crystal  symmetry  system  method  calculated E$_{gap}$ [eV]
MoW$_2$  Cmcm, orthorhombic  -  PBEsol+DMFT  0.00
SrCsH$_2$F  P4/mmm, tetragonal  under biaxial strain of +3% in the (001) plane  LDA  2.33
Al$_2$NP  Pmn2$_1$, orthorhombic  -  LDA  0.21
Ga$_3$AsSb$_2$  P3m1, trigonal  -  HSE06  0.00